First-principles data

| crystal | system | theory | remark | E(+1/0) − E<sub>V</sub>, with E<sub>V</sub> of InP [eV] |
|---|---|---|---|---|
| O vacancy near the Al<sub>2</sub>O<sub>3</sub>/In-terminated InP(001) interface | 3.3 Å into the amorphous Al2O3 from interface 2, the lower cation-terminated (001) face of InP against Al2O3, at a site bonded to 3 Al | TASK | one site in one model; a metastable level in HSE06; the same calculation in HSE06 missed its lab check | 1.05 |